When SnCd2Te3 (No. 40) is calculated with DFT (r2SCAN), the lowest Γ-point phonon frequency excluding acoustic modes (imaginary reported as negative) is 26.97 1/cm.
When ZrAuIn (No. 194) is calculated with hybrid DFT (HSE06), the electronic DOS in a window of about ±0.2 eV centered on the Fermi energy is 0.274 states/eV per atom.